Q: What does DFT-r2SCAN give for W4Si (I4/m)?
A: The shear elastic modulus is 117 GPa and the modulus of elasticity in tension is 310 GPa.

Q: What does r2SCAN+rVV10 give for MgNi4S5 (I4/mmm)?
A: The heat of formation is -0.5 eV atom⁻¹.

Task: estimate the DFT-r2SCAN result for Ba2Sr2MnFeTaWO12 (R3) (remark: not an altermagnet).
Answer: degree of spin polarisation of a current flowing in the best direction 0.00 %, maximal altermagnetic spin-splitting energy 0.00 eV and average altermagnetic spin splitting 0.000 eV

Q: What does r2SCAN+rVV10 give for Si2Sb2Te (P2/c)?
A: The calculated density is 5.17 g/cm3, the energy above the convex hull of competing phases is 37 meV atom⁻¹, the cohesive energy (E_coh) is 3.55 eV atom⁻¹ and the DOS at the Fermi level is 0.07 per eV per atom.